formula; symmetry; functional; remark; mixing energy relative to PtSe2 and PtTe2 in the P-3m1 structure [meV/atom]
Pt3TeSe5; R3; SevenNet-l3i5 (machine-learned potential); doubtful: it includes the strain energy of another functional's geometry; 13.76